At the r2SCAN+rVV10 on rescaled rev-vdW-DF2 geometries level, atomic F on the Mo(111) surface (1.9 F atoms/nm², most stable site) (remark: the same calculation in rev-vdW-DF2 missed its lab check on pure metals) shows an E_ads(F) with μ_F = E(HF, g) − ½ E(H2, g), negative if exothermic of -1.73 eV.
According to LAK on r2SCAN geometries, an In atom (neighbours O at 2.09, 2.17, 2.18, 2.22 and 2.23 Å; H at 1.94 Å; nearest metal Ga at 3.09 Å; 1.94 Å from the defect) at an O vacancy holding two H (charge +2; as one H on metal and a hydroxyl; the missing O was bonded to 4 In; nearest metals In at 2.1 Å, In at 2.2 Å, In at 2.5 Å, In at 2.6 Å and Ga at 3.6 Å) in indium gallium oxide (amorphous, 2 In per 1 Ga) (remark: such values missed their lab check, which had only other elements; a learned potential made the glass) has a C_Q (e²qQ/h) of ¹¹⁵In of 82 MHz and an electric field gradient asymmetry parameter of 0.64.
According to PBEsol on HSE06 geometries, Ca on Al's site next to La on Al's site in α-Al2O3 in R-3c (charge 0, spin 1/2, about C1 symmetry, nucleus: La with 10 O at 2.14 to 2.99 Å, part of the defect, 4.09 Å from the atom with the most spin) has a net unpaired spin inside the atomic Voronoi polyhedron of 0.043 electrons.
According to PBEsol on rescaled r2SCAN geometries, (111) cleavage through a layer of interstitial O in cubic Rh in Fm-3m (O areal density 4.0 nm⁻², i.e. 1 per 4 in-plane primitive cells, uncharged cell, interlayer spacing 2.19 Å at the cut) (remark: not checked against measurements; may be of another magnetic state) has a change in rigid work of separation per O atom relative to the pure crystal of -2.53 eV, a peak cohesive stress in unrelaxed cleavage, approximated by the stress at r2SCAN's peak-stress opening of 29.1 GPa and a relative change in peak traction compared with the pure crystal, estimated at the r2SCAN peak opening of -23.0 %.
According to r2SCAN ΔSCF on r2SCAN+rVV10 geometries, a W atom (in F4W; bonded to 4 F, and to W of the surface) of the adsorbed product of the step WF5* → WF4* + F* (earlier: WF6 dissociates at its bond to F) on pristine W(110) (surface coverage 0.88 nm⁻²) (remark: its lab check passed, but had no case like this; the product may have lower forms; less sure for a transition metal in a compound) has a W 4f7/2 BE (vs. EF, one-point calibration to experiment) of 32.91 eV, a W 4f7/2 chemical shift referenced to the substrate's own W 4f7/2 line of 1.52 eV, an initial-state W 4f7/2 chemical shift referenced to the substrate signal of 1.92 eV and a ΔBE_final(W 4f7/2) vs. substrate peak of -0.40 eV.
According to r2SCAN+rVV10, the reaction B(C2H5)3(g) + NH2* → NH(B(C2H5)2)* + C2H6(g) (exchange with a surface group; the two bonds swap partners) at a surface Al atom on otherwise H-covered AlN(0001) (H on three top atoms in four, a neighbouring Al bears H, 1.00 nm² cell) (remark: the surface rearranged as it relaxed) has a ZPE contribution to Ea (from the adsorbed state) of -0.14 eV, a ZPE contribution to the barrier height measured from the separated reactants of -0.12 eV and a ZPE contribution to ΔE_rxn (separated products relative to separated reactants) of -0.06 eV.
At the HSE06 on r2SCAN geometries level, the nearest metal to an H on metal at an O vacancy holding one H (charge -1; with two electrons trapped on metals) in amorphous indium gallium zinc oxide with an atomic ratio of In:Ga:Zn = 1:3:2 (remark: such values missed their lab check; a learned potential made the glass; some sites may ionize in a larger cell; some sites aren't minima in HSE06; some sites include a lasting rearrangement of the glass; most sites are probably less stable than at charge +1) shows a zinc-67 quadrupolar coupling magnitude C_Q averaged across 9 sites where the atom is zinc of 26.6 MHz, a smallest absolute ⁶⁷Zn NQCC (C_Q) of 9 sites with Zn in that position of 11.5 MHz, an upper end of the range of ⁶⁷Zn C_Q magnitudes across 9 sites occupied by zinc of 40.5 MHz and a variability (1 SD) in the magnitude of the ⁶⁷Zn QCC (C_Q) across 9 Zn-occupied sites of 8.1 MHz.
At the r2SCAN ΔSCF on r2SCAN+rVV10 geometries level, a C atom (bonded to 2 C and 2 Co) of intact adsorbed dicobalt hexacarbonyl tert-butylacetylene on OH-terminated m-ZrO2(-111) (4.5 bridging OH nm⁻²) (surface coverage 0.75 nm⁻²) (remark: its lab check passed, but had no case like this; at best metastable, as a reacted form is lower; less sure, as electrons probably drifted into a level that the hole pulls down) shows an EB(C 1s) (adsorbate-free surface E_vac = 0, calibrated to one experimental line) of 289.64 eV.
At the HSE06//r2SCAN+rVV10 level, the reaction O(surface) + 2 HF(g) → 2 F(surface) + H2O(g) on α-quartz SiO2(0001), F coverage 9.7 nm⁻², following replacement of 2.1 O nm⁻² with 2 F per replaced O (cell area 1.44 nm²) (remark: not checked against measurements) shows an integral reaction energy at this coverage, averaged from zero coverage of -0.67 eV and an average ΔE of reaction over the coverage range from 1.4 per nm² to the present coverage of -0.71 eV.
According to HSE06, Ga on Si's site near the interface of amorphous SiO2 on amorphous InGaZnO4 (0.3 Å into the amorphous SiO2 from interface 2, at a site bonded to 4 O, Fermi level at the VBM of amorphous InGaZnO4, against α-Ga and Si) (remark: one site in one model; a hybrid's energy for a metal is a doubtful reference; not checked against measurements) has a formation energy, charge state +1 of 4.48 eV, a formation energy, charge state 0 of 5.00 eV and a formation energy, charge state -1 of 5.87 eV.
According to r2SCAN, the complex formed by an O interstitial and a B-for-Si substitution in 4H-SiC in P63mc (4H polytype, charge -1, Cs symmetry, local vibrational mode: the 2nd highest of 5, mostly of atoms other than the defect's B and O) (remark: may lie within the host's longitudinal optical band) has a harmonic wavenumber of 994 1/cm, a harmonic wavenumber ν̃ after ¹¹B → ¹⁰B isotope substitution of the defect boron atom of 995 1/cm and an ω_harm (one ¹²C → ¹³C, 1.75 Å from defect B) of 968 1/cm.
According to LAK on r2SCAN geometries, a Ga atom (with a share of the trapped electrons; neighbours O at 1.86, 1.91 and 2.28 Å; H at 1.79 Å; nearest metal Ga at 2.47 Å; 1.38 Å from the defect) at an O vacancy holding one H (charge -1; as H on metal; the missing O was bonded to 2 Ga; nearest metals Ga at 1.4 Å, Ga at 1.7 Å, Ga at 2.6 Å, In at 2.9 Å and In at 3.5 Å) in indium gallium oxide (amorphous, 1 In per 2 Ga) (remark: such values missed their lab check; a learned potential made the glass; metals trap two of the electrons, and in HSE06 such forms are almost never as stable as charge +1) has a ⁷¹Ga QCC (C_Q) of -25.0 MHz and an electric field gradient asymmetry parameter of 0.84.
At the r2SCAN + one-dimensional multiphonon theory with HSE06 coupling level, a P-for-S substitution in sphalerite (ZnS) (M_tot = 1 μ_B at q = 0, M_tot = 0 μ_B at q = -1) (remark: from an extrapolated curve; other routes probably dominate; near or past the s-wave limit, so it only shows fast capture; such values missed their lab check badly, and real capture can be far faster) shows a hole capture cross section by direct multiphonon emission at room temperature for the defect in charge state -1 of 1.2e-13 cm².
According to r2SCAN, an In atom (neighbours O at 2.10, 2.12, 2.16 and 2.21 Å; H at 1.90 Å; nearest metal In at 3.28 Å; 1.9 Å from the defect) at interstitial H (charge -1; as H on metal; nearest metals In at 1.9 Å, In at 2.0 Å, In at 2.8 Å, In at 3.0 Å and In at 3.3 Å) in In2O3 in the amorphous state (remark: such values missed their lab check, which had only other elements; a learned potential made the glass; usually not the lowest form at this charge; the sign means little, as η is near 1) has a C_Q (e²qQ/h) of ¹¹⁵In of -172 MHz and an electric field gradient asymmetry parameter of 0.98.
At the PBEsol level, the band of the C-C stretch of CH3 bonded to C (mixed with the rock of CH3 bonded to C; skeletal bend at C bonded to three C and N; the highest in wavenumber of 4 such; 2 modes per cell) at the reacting site before the step O-SiH2(NHtBu)* + H2O → O-SiH2(OH)* + tBuNH2 (earlier: SiH2(NHtBu)2 binds at O-H and loses NHtBu as tBuNH2) on a-InGaZnO4 with 6.9 surface OH sites per nm² (simulation cell of 1.2 nm²) (remark: not checked against measurements; one small patch, and a learned potential made the glass) shows an out-of-plane IR intensity per cell of 3.0 km/mol.
At the ωB97X-D3(BJ) level, the gas-phase proton-transfer reaction Ti(CH3O)3Br + CH3OH → Ti(CH3O)4 + HBr shows a S(products) − S(reactants) at 298 K and 1 bar of -10.0 J/(mol K) and a ΔZPE of reaction of -13.4 kJ/mol.
At the HSE06 ΔSCF on r2SCAN+rVV10 geometries level, an F atom (bonded to 2 Hf of the surface) of reacted XeF2 (split into Xe (with no bond to the surface) and 2 × F (on Hf)) on (-111)-oriented monoclinic HfO2 with a hydroxylated surface holding 2.3 terminal OH, 2.3 bridged OH and 2.3 H2O per square nanometre (surface coverage 0.76 nm⁻²) (remark: not checked against measurements; other products may be lower) shows an EB(F 1s) − EB(F 1s, F bonded to Xe in XeF2 gas) of -1.70 eV.
At the RPBE level, Al substituting for Cu at the coincidence interface of Al-terminated θ-CuAl2(001) with Ta-terminated WC-type TaN(0001) (interface area per antisite atom 1.08 nm², commensurate at 3:15 surface cells, 15° twist, TaN strains 0.1% / -3.7%) (remark: not checked against measurements; an idealized interface, with no sites tried inside the TaN) shows a ΔE_seg for the lowest-energy segregation site, bulk CuAl2 substitutional reference (negative = attractive) of -0.43 eV.
According to HSE06 on r2SCAN geometries, an O atom (bonded to 3 In; 3.36 Å from the defect) at an O vacancy holding one H (charge +1; as H on metal; the missing O was bonded to 3 In and 1 Ga; nearest metals Ga at 1.9 Å, In at 2.3 Å, In at 2.6 Å, In at 2.7 Å and Ga at 3.6 Å) in indium gallium oxide (amorphous, 1 In per 1 Ga) (remark: such values missed their lab check; a learned potential made the glass) has a ¹⁷O quadrupolar coupling constant C_Q of 4.59 MHz.
At the PBEsol (partly with r2SCAN force constants) + T-matrix and Boltzmann transport level, a Cd-for-Si substitution in zinc-blende GeSi in F-43m (ordered model, q = -2, n_def = 1×10²⁰ cm⁻³, without phonon-carrier scattering) (remark: the same calculation in r2SCAN missed its lab check on dopants that give free carriers; the real, disordered material conducts heat much less well) shows a phonon thermal conductivity kph at room temperature for a Casimir length of 20 nm of 6.94 W m-1 K-1, a phonon thermal conductivity kph at room temperature for a Casimir length of 100 nm of 13.4 W m-1 K-1 and a phonon thermal conductivity kph at room temperature for a Casimir length of 1000 nm of 21.8 W m-1 K-1.
At the TASK level, near-interfacial interstitial H in a stack of nitrided SiO2 on the polar faces of 4H-SiC (4.7 Å into the 4H-SiC from interface 2, the C face, (000-1), of 4H-SiC against nitrided SiO2, bonded to 1 C at charge +1, bonded to 4 Si at charge -1) (remark: one site in one model; a metastable level in HSE06; its depth differs with its charge; the same calculation in HSE06 missed its lab check) shows an Et − Ev (0/-1), 4H-SiC of 0.82 eV.
According to r2SCAN-D4/SMD//B3LYP-D4, the aqueous cleavage of the Si-Sb bond of SiH2(OH)-SbH2 (a cluster model of antimony-doped silicon) by OH⁻ with N(CH3)4⁺ (3 additional explicit water molecules, 1 M preassociated etchant, alternative associative pathway, not the lowest path found) (remark: this method missed its lab check) has an overall free-energy barrier ΔG‡ (25 °C, largest climb from the reactants or any earlier minimum) of 61.7 kJ/mol.
According to optB86b-vdW, a bilayer of BiTeCl (Te-Bi-Cl from the bottom) in AbC BaC stacking (stacking order: bottom → top, anions: uppercase) (remark: not checked against measurements) has a calculated Eg of 1.01 eV.
According to ωB97M-V//ωB97X-D3(BJ), the gas-phase reaction CoCp2 + Si(OH)4 → Co(OSi(OH)3)Cp + CpH (second reactant: a molecular model of a silanol, in a model with no Si-H; surface modeled: silica) (remark: not checked against measurements; the new group bends back onto the metal, which a surface may not allow) has a ΔrH(298 K) of 52.8 kJ/mol.